Task: estimate the r2SCAN+rVV10 result for hexagonal La6NiTe2 [P-62m].
Answer: nearest neighbours (La–Ni) 2.91 Å and nearest neighbours (La–Te) 3.33 Å